First-principles data

According to rev-vdW-DF2, the reaction HCOOH* → COOH* + H* on Rh(111) precovered with 6.0 Cl per nm² (1.01 nm² cell) (remark: this method missed its lab check on clean surfaces' barriers; the clean surface's value is doubtful) has a change in apparent activation energy relative to the clean surface, both measured from the gas phase of 0.11 eV. At the RPBE//rev-vdW-DF2 level, the reaction CO2* → CO* + O* on Ru(10-15) precovered with 8.9 O per nm² (1.35 nm² cell) (remark: the barrier may be too high, as the path starts above the reactants' lowest state; the layer rearranges into a higher form than its reference, and a lower one may exist; the search may have missed a lower arrangement of the layer; it binds differently on the clean surface) shows a change in apparent activation energy relative to the clean surface, both measured from the gas phase of 1.17 eV. At the optB88-vdW//rev-vdW-DF2 level, HCOOH* dissociation into HCO* and OH* on Cl-precovered Mo(110) (8.9 Cl/nm²) (supercell area of 1.12 nm²) (remark: the same calculation in rev-vdW-DF2 missed its lab check on clean surfaces' barriers; the layer rearranges into a higher form than its reference, and a lower one may exist; it binds differently on the clean surface) shows a change in apparent activation energy relative to the clean surface, both measured from the gas phase of 2.21 eV.